DFT results

Crystal; Symmetry; Functional; Remark; Result
NiSr2BaS4; No. 15; r2SCAN50; not the ground state; largest spin moment on one atom 1.817 μB
Fe2TlNaS4; No. 8; LDA; "not the ground state; doubtful"; formation energy -0.63 eV/atom
In2Ag3; No. 164; PBEsol; -; volume 20.5 Å³/atom
Ra4AsP3H4; No. 160; PBEsol; without LO-TO splitting; highest zone-center phonon 2110 cm-1